At the r²SCAN+SOC level, MoTi3 (Fm-3m) (remark: doubtful) shows a net moment of 0.64 μB/atom.